First-principles data

With r2SCAN, we obtain for the S(O)-Ga(Si) complex in α-quartz silicon dioxide (charge state -1) (remark: such values missed their lab check) an initial-state ΔBE(O 1s) vs. defect-free crystal (single atom at r = 3.2 Å from defect center) of -0.80 eV, an initial-state ΔBE(Si 2p) vs. defect-free crystal (single atom at r = 3.4 Å from defect center) of -1.29 eV, an initial-state ΔBE(O 1s) vs. defect-free crystal (single atom at r = 3.5 Å from defect center) of -0.77 eV, an initial-state ΔBE(O 1s) vs. defect-free crystal (single atom at r = 3.7 Å from defect center) of -0.69 eV, an initial-state ΔBE(Si 2p) vs. defect-free crystal (single atom at r = 3.7 Å from defect center) of -1.23 eV and an initial-state O 1s core-level binding-energy shift relative to the perfect crystal (single atom 3.8 Å from the defect center, lower value of the 2 inequivalent sites at that distance) of -0.87 eV.